| Crystal | Symmetry | Case | Method | Remark | Result | experimental value |
|---|---|---|---|---|---|---|
| ClEuO3Ti | - | thin film exposing the (100) face, ~9 Å thick, outermost O replaced by Se | vdW-DF2 | - | largest spin moment on one atom 6.172 μB | - |
| Ge4HfNb4Ti2Zr | Amm2 | - | DFT (r2SCAN) | - | formation energy -0.6 eV/atom | - |
| stannite Cu2GeHgS4 | I-42m | Te_Ge defect, substituted fraction x = 1/4 | hybrid DFT (HSE06) | - | theoretical widest gap near the Fermi level 1.022 eV; theoretical gap between filled and empty levels 1.022 eV | undoped Cu2GeHgS4 (high-temperature orthorhombic, Pmn21): band gap = 1.6 eV |
| orthorhombic lanthanum yttrium oxide | Pnma | Ce_La defect, substituted fraction x = 1/8 | DFT-PBEsol | - | lattice constant a 6.041 Å; lattice constant b 8.465 Å; lattice constant c 5.836 Å; mean distance from the doped site to its 6 nearest neighbours 2.495 Å; change in volume per atom -0.184 % | - |
| CoRu5Sc6 | Immm | V_Sc^0 defect (next to 2 Co and 6 Ru), pure-element reservoirs, 24-atom supercell | DFT (r2SCAN) | - | formation energy 5.0 eV | - |
| Al2AuTi3 (010) surface | Cmmm | 17.6 Å thick | DFT-PBEsol | - | theoretical band gap 0.0 eV | - |
| BGa2P3 | Cm | - | hybrid DFT (HSE06) | - | theoretical band gap 1.5 eV | - |
| BaV2F6 | P-31m | (11-20) surface, 11.0 Å film | DFT-PBEsol | not the ground state | net magnetic moment 0.7 μB/atom | - |